DFT (r2SCAN) gives BaBiO₄B (#62) an electron effective mass mn* (density of states) of 1.3 m0, an effective density of states in the conduction band at room temperature of 3.6e+19 cm⁻³, a splitting between the lowest and second-lowest conduction bands of 0.00 eV, an effective mass (holes) of 6.2 m0, an effective hole mass for density of states calculations of 12 m0 and an effective density of states at the valence band edge at room temperature of 1e+21 cm⁻³.

r2SCAN+rVV10 gives LaBiOTe2 (P4/nmm) an electron effective mass mn* (density of states) of 1.2 m0, an effective density of states in the conduction band at room temperature of 3.3e+19 cm⁻³, a splitting between the lowest and second-lowest conduction bands of 0.00 eV, an effective mass (holes) of 1.0 m0, an effective hole mass for density of states calculations of 3.6 m0 and an effective density of states at the valence band edge at room temperature of 1.7e+20 cm⁻³.

DFT (r2SCAN) gives InPtHf (#190) an average interband ε₂ between 800 and 2500 nm of 22.

r2SCAN shifted to the HSE06 gap gives YPuO5 (C2/c) a RI (long-wavelength limit) of 2.22, an ε_inf of 4.91, a n at 589 nm of 2.35, an optical birefringence (λ → ∞) of 0.216, a Δn at 589 nm of 0.238 and a Vd of 10.

r2SCAN+rVV10 gives PtTeBr₂ (#2) a n(Br 4p) per atom summed over filled states of 5.3 and a DOS-weighted average of E − E_VBM over occupied Br 4p states of -2.54 eV.

r2SCAN+rVV10 gives GdNa₃Br₃Cl₃ (#146) a Gd-site Vzz of 1.12 ×10²¹ V/m², a ηQ(Gd) of 0.00, a magnitude of the Gd quadrupole coupling constant of 34.4 MHz, a frequency of the uppermost Gd NQR line of 17.2 MHz, a Br-site Vzz of 7.61 ×10²¹ V/m² and a ηQ(Br) of 0.76.

r2SCAN shifted to the HSE06 gap predicts that MnCu₂SiS₄ (#121) has a direct absorption onset at α = 1 μm⁻¹ of 2.89 eV, a calculated E_onset − Eg of 0.03 eV, a direct absorption onset at α = 10 μm⁻¹ of 3.49 eV, a direct contribution to the absorption coefficient at 589 nm of 0.00 per μm and a η_max of an ideal 0.5 μm thick solar cell (direct transitions only) of 5.6 %.

r2SCAN+rVV10 gives BiSr₈Sb₃I₄ (#166) an average QTAIM atomic volume of Sr of 22.0 Å3, an average QTAIM atomic volume of Bi of 59.2 Å3, an average QTAIM atomic volume of Sb of 57.7 Å3 and an average QTAIM atomic volume of I of 56.0 Å3.

r2SCAN+U+rVV10 predicts that Fe₂KI₈ (#12) has a net spin moment of 0.00 μB/atom.

DFT (r2SCAN) predicts that RhAgK₂F₆ (#225) has an energy spacing of the two uppermost valence bands of 0.00 eV.

DFT (r2SCAN) gives Al₇Cu₂Ce₂La (#166) a free-carrier plasma frequency of 2.14 eV, an RMS Fermi velocity of 2.22 ×10⁵ m/s, a resistivity–mean free path product (ρλ) of 28.4 ×10⁻¹⁶ Ω m², a lowest Drude plasma frequency of 2.00 eV, a highest plasma frequency ωp in any direction of 2.21 eV and an electrical resistivity times electron mean free path (ρ·λ) for transport along the best axis of 26.8 ×10⁻¹⁶ Ω m².

DFT (r2SCAN) predicts that TiAg₂SiO₅ (#129) has a Si-site Vzz of 0.96 ×10²¹ V/m² and a ηQ(Si) of 0.00.

r2SCAN+U predicts that In2AlMoO6 (R3) has a shear modulus G of 85.2 GPa, an E of 223 GPa, a Poisson's ratio of 0.31, a mass density of 6.57 g/cm3, a bulk modulus −V(∂P/∂V) of 191 GPa and a Ranganathan–Ostoja-Starzewski anisotropy index of 0.44.

r2SCAN+rVV10 gives Ag2SnTe2Se (Cmc21) a K0 of 45 GPa.

r2SCAN+rVV10 gives NiSc7I12 (R-3) a Ni-site Vzz of -0.75 ×10²¹ V/m², a ηQ(Ni) of 0.05, a magnitude of the Ni quadrupole coupling constant of 2.93 MHz and a frequency of the uppermost Ni NQR line of 1.46 MHz.

DFT (r2SCAN) gives La3Co2Sn7 (Cmmm) an interband ε2 at 0.5 eV of 48, an interband ε2 at 0.75 eV of 32, an interband ε2 at 1 eV of 33, an interband ε2 at 1.25 eV of 28, an interband ε2 at 1.5 eV of 26 and an interband ε2 at 2 eV of 22.